First-principles data

r²SCAN+rVV10 gives the band of the antisymmetric N-H stretch of hydrogen-bonded NH2 bonded to Si (one mode per cell) at the reacting site after the step N-H* + RuCp2 → N-Ru(C5H5)* + CpH on β-Si3N4(0001) with NH2 and NH coverages of 6.0 and 6.0 nm⁻² (cell area 1.5 nm²) (remark: such values missed their lab check in r2SCAN+rVV10; the product may have lower forms) a harmonic frequency of 3569 cm^-1 and a harmonic frequency of the deuterated isotopologue (D replacing H) of 2629 cm^-1. r2SCAN predicts that O on As's site next to O on As's site in zinc-blende GaAs (F-43m) (charge +2, C2v symmetry, local vibrational mode: the 6th highest of 6) (remark: may lie within the host's longitudinal optical band) has a harmonic vibrational frequency of 290 cm^-1. r²SCAN+rVV10 predicts that the band of the symmetric Si-H stretch of SiH2 bonded to two Ge (one mode per cell) at the reacting site before the step SiH2* → SiH* + H* (bridging neighbouring atoms of two dimers in one row (Ge and Ge)) on otherwise clean Si(001)-2×1, with its top layer of Ge (cell area 2.4 nm²) has a harmonic frequency of 2154 cm^-1, an anharmonic frequency (Morse estimate) of 2073 cm^-1 and a harmonic frequency of the deuterated isotopologue (D replacing H) of 1541 cm^-1. r2SCAN predicts that the Si-vacancy pair (Si(Y)–V(O)) in cubic yttria (charge +1, C1 symmetry, local vibrational mode: the 3rd highest of 3, mainly a stretch of O-Si) (remark: its lab check passed, but had no case like this; may lie within the host's longitudinal optical band) has a harmonic vibrational frequency of 656 cm^-1 and a harmonic frequency with the defect's ²⁸Si replaced by ³⁰Si of 653 cm^-1. r²SCAN+rVV10 gives the band of the skeletal bend at C bonded to three C and Pt (mixed with the skeletal bend at CH bonded to two C and Pt; the higher in wavenumber of 2 such; one mode per cell) at the reacting site after the step Pt(MeCp)Me3 → Pt(MeCp)Me2* + Me* on p(2×2)-O on Ru(0001) at a quarter monolayer in hcp hollows (cell area 1.0 nm²) (remark: such values missed their lab check in r2SCAN+rVV10; the product may have lower forms) a harmonic frequency of 569 cm^-1 and a harmonic frequency of the deuterated isotopologue (D replacing H) of 506 cm^-1. r²SCAN+rVV10 predicts that the band of the antisymmetric C-H stretch of CH3 bonded to C (4 modes per cell) at the reacting site after the step O-HfCl3* + iPrOH → O-HfCl2(OiPr)* + HCl (earlier: HfCl4 binds at O-H and loses Cl as HCl) on (101)-oriented alpha-cristobalite SiO2 with 4.9 Q3 Si-OH surface sites per nm² (cell area 1.6 nm²) (remark: such values missed their lab check in r2SCAN+rVV10; the product may have lower forms) has an intensity-weighted average harmonic wavenumber of 3105 cm^-1, an anharmonic frequency (Morse estimate) of 2978 cm^-1 and a harmonic frequency of the deuterated isotopologue (D replacing H) of 2300 cm^-1. r²SCAN+rVV10 gives a gain peak (mostly the symmetric N-H stretch of weakly hydrogen-bonded NH2 bonded to Ga and Hf) in the infrared difference spectrum (after less before, reacting groups only, field normal to the surface, 20 cm-1 line width) of the step N-H* + HfCl4 → N-HfCl3* + HCl on GaN(10-10) with all Ga on-top sites singly occupied by NH2 and all N on-top sites by H (cell area 1.0 nm²) (remark: the product may have lower forms) a harmonic frequency of 3395 cm^-1. r²SCAN+rVV10 gives the band of the W-F stretch of F bonded to Mo and W (2 modes per cell) at the reacting site after the step WF6 → WF5* + F* on clean Mo(110) (cell area 1.1 nm²) (remark: such values missed their lab check in r2SCAN+rVV10; the product may have lower forms) an intensity-weighted average harmonic wavenumber of 508 cm^-1. r²SCAN+rVV10 gives a gain peak (mostly the rock of CH3 bonded to N; the higher in wavenumber of 2 such) in the infrared difference spectrum (after less before, reacting groups only, field normal to the surface, 20 cm-1 line width) of the step SiMe3(NMe2) → SiMe3* + NMe2* on bare monoclinic HfO2(-111) (1.3 nm² cell) (remark: such values missed their lab check in r2SCAN+rVV10; the product may have lower forms) a harmonic frequency of 1205 cm^-1. PBEsol gives the Cl-vacancy pair (Cl(Se)–V(Se)) in 2H-tungsten diselenide (2H polytype, at the measured lattice, charge 0, C1 symmetry, local vibrational mode: the only one) (remark: may lie within the host's longitudinal optical band) a harmonic vibrational frequency of 317 cm^-1. PBEsol predicts that the band of the Al-N stretch of NH2 bonded to Al (mixed with the motion of the slab's own bonds; rock of NH2 bonded to Al; 4 modes per cell) at the reacting site before the step N-H* + Hf(NMe2)4 → N-Hf(NMe2)3* + HNMe2 on AlN(10-10) with all Al on-top sites singly occupied by NH2 and all N on-top sites by H (cell area 0.9 nm²) has an intensity-weighted average harmonic wavenumber of 707 cm^-1. r²SCAN+rVV10 predicts that the band of the bend of OH bonded to Si (mixed with the Si-O stretch of OH bonded to Si; 2 modes per cell) at the reacting site after the step O-H* + HfCl4 → O-HfCl3* + HCl on Si0.5Ge0.5(100) with OH bonded to each dimer's Si and H bonded to its Ge, alternating from side to side along the dimer row (cell area 1.2 nm²) (remark: one random arrangement of the alloy; the product may have lower forms) has an intensity-weighted average harmonic wavenumber of 796 cm^-1 and a harmonic frequency of the deuterated isotopologue (D replacing H) of 626 cm^-1. RPBE at r²SCAN's lattice gives the Na-Li pair (Na(Zn)–Li(i)) in zinc(II) oxide (ZnO) (charge 0, Cs symmetry, local vibrational mode: the 2nd highest of 2) (remark: its lab check passed, but had no case like this; the structure may be metastable in r2SCAN; may lie within the host's longitudinal optical band) a harmonic vibrational frequency of 598 cm^-1. rev-vdW-DF2 gives the band of the Al-O stretch of OH bonded to two Al (3 modes per cell) at the reacting site after the step O-SiMe3* + Al2Me6 → O-Al2Me5* + SiMe4 (earlier: SiMe3(NMe2) binds at O-H and loses NMe2 as HNMe2) on hydroxylated α-Al2O3(0001), with 15.3 bridging OH per nm² (1.4 nm² cell) (remark: such values missed their lab check in r2SCAN+rVV10; the product may have lower forms; less sure, as it couples to atoms that were held) an intensity-weighted average harmonic wavenumber of 657 cm^-1. RPBE gives the Ga-F pair (Ga(Ge)–F(i)) in germanium (Ge) (at the measured lattice, charge 0, C1 but nearly Cs symmetry, local vibrational mode: the 2nd highest of 2) a harmonic frequency calculated in the 64-atom host supercell with one k-point of 308 cm^-1. PBEsol gives the band of the antisymmetric deformation of CH3 bonded to Al (mixed with the antisymmetric deformation of CH3 bonded to Al and Rh; 2 modes per cell) at the reacting site before the step Cl* + AlMe2* → AlMe2Cl (earlier: AlMe2Cl monomer dissociates at its bond to Cl) on clean Rh(111) (cell area 1.0 nm²) (remark: such values missed their lab check in r2SCAN+rVV10) an intensity-weighted average harmonic wavenumber of 1358 cm^-1. HSE06 at r²SCAN's lattice predicts that Si on Sb's site in zinc-blende GaSb (F-43m) (charge -1, Td symmetry, local vibrational mode: the only one, 3-fold degenerate) has a harmonic frequency calculated in the 64-atom host supercell with one k-point of 364 cm^-1. PBEsol predicts that the band of the C-C stretch of CH bonded to two C and Ru (the lower in wavenumber of 2 such; one mode per cell) at the reacting site after the step RuCp2 → Ru(C5H5)* + C5H5* on bare Ir(111) (1.0 nm² cell) (remark: such values missed their lab check in r2SCAN+rVV10; the product may have lower forms) has a harmonic frequency of 1116 cm^-1. r²SCAN+rVV10 gives the band of the Ru-C stretch of C bonded to O, Ru and two W (mixed with the symmetric W-C stretch of C bonded to O, Ru and two W; the higher in wavenumber of 2 such; one mode per cell) at the reacting site after the step Ru(dmbd)(CO)3 → Ru(dmbd)(CO)2* + CO* (dmbd = 2,3-dimethylbutadiene) on bare W(110) (1.1 nm² cell) (remark: such values missed their lab check in r2SCAN+rVV10; the product may have lower forms) a harmonic frequency of 560 cm^-1. RPBE at r²SCAN's lattice predicts that the Ti-O pair (Ti(In)–O(i)) in bixbyite indium(III) oxide (charge -1, C1 symmetry, local vibrational mode: the 3rd highest of 4) (remark: its lab check passed, but had no case like this) has a harmonic vibrational frequency of 680 cm^-1. PBEsol at r²SCAN's lattice predicts that Al on Ga's site next to Si on Ga's site in beta-Ga2O3 (C2/m) (charge +1, at a 6-fold site of Ga and a 4-fold site of Ga, Cs symmetry, local vibrational mode: the highest of 4, mainly a stretch of O-Si) (remark: its lab check passed, but had no case like this) has a harmonic vibrational frequency of 870 cm^-1. r²SCAN+rVV10 gives a loss peak (mostly the O-H stretch of OH bonded to Ga and In; the lower in wavenumber of 2 such) in the infrared difference spectrum (after less before, reacting groups only, field normal to the surface, 20 cm-1 line width) of the step O-H* + O-AlCl2* → (O)2AlCl* + HCl (earlier: AlCl3 monomer binds at O-H and loses Cl as HCl) on amorphous InGaZnO4 surface carrying 6.9 × 10¹⁴ OH/cm² (cell area 1.2 nm²) (remark: such values missed their lab check in r2SCAN+rVV10; one small patch, and a learned potential made the glass; other bonds also changed, which the equation doesn't show; the product may have lower forms) a harmonic frequency of 3751 cm^-1. r2SCAN gives interstitial C in 3C-SiC (F-43m) (3C polytype, charge +1, D2 but nearly D2d symmetry, local vibrational mode: the only one, mainly a stretch of C-C) a harmonic vibrational frequency of 1587 cm^-1, a harmonic frequency with ¹³C substituted for ¹²C at the defect C atom of 1557 cm^-1 and an ω_harm (¹²C → ¹³C at one C 1.31 Å from defect C) of 1557 cm^-1.